Calculated properties

Sc5ZrRh6 intermetallic (space group Cmmm), (010)-oriented surface, film 6.7 angstroms in thickness / PET-OMAD-S (machine-learned potential) / specific surface energy: 1.59 J/m^2